| Crystal | Space group | Theory | Result |
|---|---|---|---|
| ScTi3N4 | Pm-3m, cubic | r2SCAN meta-GGA | solar absorptivity of a planar surface 32 %; negative of the ratio of the real to the imaginary part of the permittivity at 633 nm 2.71; optical reflectance for 633 nm light 77 %; reflectance difference between polarizations at 633 nm 0 points; second-largest principal plasma energy ħω_p as a fraction of the largest 1 |
| ReAgAl | P4/nmm, tetragonal | DFT (PBE) | majority-minus-minority spin polarisation of the current 0.0 %; difference between the maximum and minimum plasma frequencies 2.38 eV |
| BaMg2Cu2 | I4/mmm, tetragonal | r2SCAN meta-GGA | E_form -0.01 eV per atom |
| RuRhSb2 | Pmn21, orthorhombic | r²SCAN+rVV10 | mean atomic volume 18.3 Å3/atom |